Simulation summary

DSH predicts that trigonal Bi2 O3 (P31c) ((0001) plane strained biaxially by -3.6%, remaining dimensions unchanged) has a calculated minimum vertical band gap of 2.357 eV. When unstrained Bi2 O3 (β, tetragonal, P-421c) is measured, the band gap is 2.58 eV.
HSE06 predicts that monoclinic Al1 Bi1 O3 (C2/m) has a calculated minimum vertical band gap of 4.022 eV and a median optical transition energy E_med of 7.802 eV.